Compound, Space group, Case, Theory, Remark, Surface formation energy [J m-2]
AgZn2InTe4, I-4, (103) surface, r²SCAN+rVV10, -, 0.49
G-La2Si2O7, P21/c, (101) surface, r²SCAN, -, 0.99
Li2O9Ti4(10-12), "P-3c1, #165", -, r²SCAN, -, 1.18
O5PaV(110), "C2/c, #15", -, r²SCAN+rVV10, -, 0.73
Sn6Te5(131), "C2/m, #12", -, r²SCAN+rVV10, -, 0.30
BaGa4O7(111), "C2/c, #15", -, r²SCAN, perhaps lowered by a distortion, 1.06
Hg8Pb3(001), "P-1, #2", -, r²SCAN, -, 0.30
NdNiPt2Si, P4mm, "(111) surface, no spin", r²SCAN, -, 1.38
CaCd3Se4(110), "I-42m, #121", -, r²SCAN+rVV10, perhaps lowered by a distortion, 0.56
Ba2GeSe2Te2(010), "P21/m, #11", -, r²SCAN+rVV10, -, 0.34
AlCuSeTe(20-1), "Cc, #9", -, r²SCAN, -, 0.42
Bi3Ga3Zr10(10-10), "P-62m, #189", -, r²SCAN, -, 1.42
BNbOs(120), "Pbam, #55", -, r²SCAN, -, 3.33
Hf4ZrN5, R3m, (01-12) surface, r²SCAN, -, 2.10
Al2CaZn10(011), "Fmmm, #69", -, r²SCAN, -, 0.92
Ge2Ni4Y(101), "Pnma, #62", no spin, r²SCAN, -, 1.24
CaZn11(301), "I41/amd, #141", -, r²SCAN, -, 1.18
AuMg6(101), "Cmcm, #63", -, r²SCAN, -, 0.87
Al3Fe4(001), "I4/mmm, #139", -, r²SCAN, -, 1.33
NaCaNdF6, P3, (10-10) surface, r²SCAN, -, 0.67
CoV(111), "Pm-3m, #221", -, r²SCAN, -, 3.11
Ag2RuSc8(601), "C2/m, #12", -, r²SCAN, -, 1.24
In2Ir2Sr(102), "I4/mmm, #139", -, r²SCAN+rVV10, -, 1.37
pyrite-type MgTe2(302), "Pa-3, #205", -, r²SCAN, -, 0.42